First-principles data

According to HSE06-D3(BJ)//r2SCAN+rVV10 with a CCSD(T) cluster correction, the reaction GeH3SiH3(g) + H* → GeH3* + SiH4(g) (exchange with a surface group; the molecule's Ge atom gives one of its own H atoms to the leaving group, and takes the surface's) at a surface Ge atom next to Si on 2×1-reconstructed silicon (001) surface passivated with hydrogen (A_cell = 2.36 nm²) (remark: not checked against measurements) has an activation barrier (from the adsorbed state) of 1.66 eV, a transition-state energy (relative to the separated reactants) of 1.17 eV, a reverse barrier (from the adsorbed products) of 2.01 eV and an overall barrier (largest rise from any state to a later one, desorption included) of 1.66 eV.
According to r2SCAN+rVV10, the etch step Cl2(g) → Cl (on 1 O and 1 Zn) + Cl (on 2 Zn), with the surface's Zn-O formed, and Zn-O parted (Cl2 breaking its Cl-Cl bond) on wurtzite-phase ZnO (10-10) surface without adsorbates (A_cell = 1.34 nm²) (remark: not checked against measurements; a lower path may exist) has an activation barrier (from the adsorbed state) of 0.13 eV, a transition-state energy (relative to the separated reactants) of -0.73 eV and a reverse barrier of 0.69 eV.
At the ωB97M-V//r2SCAN+rVV10 level, the ligand transfer F* + SiFCl3 → Cl* + SiF2Cl2, which hands Cl to a top Al atom (originally bonded to 3 O and 3 F) on fluorine-passivated α-Al2O3(0001) with 15.3 fluorine atoms per nm² (1.37 nm² slab cell) (remark: r2SCAN+rVV10 missed its lab check on barriers; a surface atom is also pulled from its site) shows an activation barrier (from the adsorbed state) of 3.11 eV, a transition-state energy (relative to the separated reactants) of 2.79 eV, a reverse barrier (from the adsorbed products) of 1.05 eV and an overall barrier (largest rise from any state to a later one, desorption included) of 3.11 eV.
According to r2SCAN+rVV10, the reaction SiF4(g) → SiF3* + F* (dissociative adsorption) at two neighbouring top atoms (bare C and bare C) on otherwise H-covered 4H-SiC(000-1) (0.98 nm² cell) (remark: this method missed its lab check on barriers; a barrierless path may exist; a lower path may exist; its electronic state is in doubt) has an activation barrier (from the adsorbed state) of 0.54 eV, a transition-state energy (relative to the separated reactants) of 0.22 eV, a reverse barrier of 2.04 eV and an overall barrier (largest rise from any state to a later one) of 0.54 eV.
According to rev-vdW-DF2//r2SCAN+rVV10, the reaction Si-H* + SiH2(NEt2)2 → Si-NEt2* + SiH3(NEt2) (ligand's swap with surface hydrogen) on Si(100)-(2×1), with one H on each dimer atom (1.18 nm² cell) (remark: not checked against measurements; a higher saddle may lie on the way; a lower path may exist; crowded by its periodic images) has an activation barrier (from the adsorbed state) of 1.19 eV, a transition-state energy (relative to the separated reactants) of 0.51 eV, a reverse barrier (from the adsorbed products) of 0.98 eV and an overall barrier (largest rise from any state to a later one, desorption included) of 1.19 eV.
According to rev-vdW-DF2//r2SCAN+rVV10, the etch step (*C)2(*CH)CH + I(g) → (*C)2(*CH)C• + HI(g) (I• taking H) on H-saturated diamond(100)-(2×1) dimer rows, one H per dimer atom (1.01 nm² slab cell) (remark: r2SCAN+rVV10 missed its lab check on barriers; no saddle was found; semilocal DFT tends to lower or remove radicals' barriers; the gas has taken charge in one state, which semilocal DFT tends to put too low) has an activation barrier (from the adsorbed state) of 1.81 eV.
At the RPBE//r2SCAN+rVV10 level, the etch step (*O)3Si(OH) + HCl(g) → (*O)2SiCl(OH) + *OH (HCl breaking the Si-O back bond) on amorphous SiO2 surface with 1.4 free OH/nm² (Si site, reactant r(Si-O) = 1.62, 1.63, 1.65, 1.66 Å, rupture of the 1.66 Å bond, A_cell = 1.45 nm²) (remark: r2SCAN+rVV10 missed its lab check on barriers; one patch of a glass that a learned potential made; one site of one small amorphous model; the surface is metastable, as it has a lower form) shows an activation barrier (from the adsorbed state) of 0.94 eV, a transition-state energy (relative to the separated reactants) of 0.89 eV and a reverse barrier of 1.44 eV.
At the PBE0-D3(BJ) on r2SCAN+rVV10 geometries level, the reaction Ga-O + NH3 → Ga-NH2 + H-O of one molecule with one Ga-O bond in amorphous Ga2O3 (at one 1.84 Å bond picked as typical, with the attacked Ga bonded to 4 O, and the leaving O to 3 Ga at angles of 114° and 114° to the bond) (remark: barely checked against measurements; a learned potential made the glass; other bonds change too; probably about 0.2 eV too low, to judge by coupled cluster on molecules; the search is unsure in glasses with a metal; includes the molecule's move from another atom, where it may react more easily; the attacked bond doesn't fully break) shows an activation barrier (from the molecule's lowest state beside the bond) of 2.07 eV.
At the ωB97M-V//r2SCAN+rVV10 with a CCSD(T) cluster correction level, the reaction O-H* + AlMe2(OiPr) → O-AlMe(OiPr)* + CH4 (first ligand exchange) on Ge(100)-(2×1), with one OH and one H on each dimer, and every OH on the same side of the row (1.28 nm² cell) (remark: r2SCAN+rVV10 missed its lab check on barriers) shows an activation barrier (from the adsorbed state) of 1.14 eV, a transition-state energy (relative to the separated reactants) of -0.82 eV and a reverse barrier (from the adsorbed products) of 1.48 eV.
According to r2SCAN+rVV10, the etch step CHF3(g) → CHF2 (on 2 Zr) + F (on 1 Zr) (CHF3 breaking its C-F bond) on bare ZrN(100) (1.36 nm² cell) (remark: not checked against measurements; its electronic state is in doubt) has an activation barrier (from the adsorbed state) of 0.67 eV, a transition-state energy (relative to the separated reactants) of 0.17 eV, a reverse barrier of 3.56 eV and an overall barrier (largest rise from any state to a later one) of 0.67 eV.
According to RPBE//r2SCAN+rVV10, the etch step (*N)2(*NH)Si(OH) + H2O(g) + H2O(g) → (*N)2Si(OH)2···*NH2 + H2O(g) (H2O adding across the Si-N back bond (to *NH), with a second H2O as the proton's relay) on β-Si3N4(0001) with 6.0 OH and 6.0 NH per nm² (1.50 nm² cell) (remark: r2SCAN+rVV10 missed its lab check on barriers; a higher saddle may lie on the way; the surface is metastable, as it has a lower form) has an activation barrier (from the adsorbed state) of 3.16 eV, a transition-state energy (relative to the separated reactants) of 2.65 eV and a reverse barrier (from the adsorbed products) of 1.21 eV.
At the RPBE//r2SCAN+rVV10 level, the reaction Pb (adatom) + Ge (top layer) → Pb (top layer) + Ge (adatom) (an adatom's exchange into the top layer) on bare Ge(001)-2×1 surface (in-plane supercell area 2.56 nm²) (remark: not checked against measurements) shows an activation barrier of 1.23 eV and a reverse barrier of 0.99 eV.
At the HSE06-D3(BJ)//r2SCAN+rVV10 with a ωB97M-V cluster correction level, the reaction Ge2H6(g) → GeH3* + GeH3* (dissociative adsorption; GeH3 goes to the Ge atom and GeH3 to the Sn atom) at neighbouring atoms of two dimers in one row (bare Ge and bare Sn) on otherwise hydrogen-covered germanium (001)-(2×1) surface (in-plane supercell area 2.56 nm²) (remark: r2SCAN+rVV10 missed its lab check on barriers; a lower path may exist) shows an activation barrier (from the adsorbed state) of 1.16 eV, a transition-state energy (relative to the separated reactants) of 0.51 eV, a reverse barrier of 2.79 eV and an overall barrier (largest rise from any state to a later one) of 1.16 eV.
At the r2SCAN+rVV10 level, the etch step SF6(g) → F (on 3 Co) + SF5 (on 2 Co), where the SF5 is held only through its F, with no bond from its S to the surface (SF6 breaking its S-F bond) on clean Co(0001) surface (0.84 nm² slab cell) (remark: not checked against measurements; a lower path may exist) shows an activation barrier (from the adsorbed state) of 0.37 eV, a transition-state energy (relative to the separated reactants) of 0.09 eV, a reverse barrier of 2.76 eV and an overall barrier (largest rise from any state to a later one) of 0.37 eV.
At the r2SCAN+rVV10 level, the reaction TiCl2* → TiCl* + Cl* (further dissociation; following TiCl4 → TiCl3* + Cl* and then TiCl3* → TiCl2* + Cl*; the grafted Ti is bonded to four W of the surface) on W(110) clean surface (in-plane supercell area 1.13 nm²) (remark: not checked against measurements) shows an activation barrier of 0.70 eV and a reverse barrier of 0.07 eV.
According to r2SCAN+rVV10, the ligand transfer Cl* + CF3COOH → CF3COO* + HCl, which hands CF3COO to a top Co atom (originally bonded to 5 Cl) on CoCl2(10-14) (1.49 nm² cell) (remark: this method missed its lab check on barriers; a lower path may exist) has an activation barrier (from the adsorbed state) of 0.86 eV, a transition-state energy (relative to the separated reactants) of -0.02 eV, a reverse barrier (from the adsorbed products) of 0.08 eV and an overall barrier (largest rise from any state to a later one, desorption included) of 1.13 eV.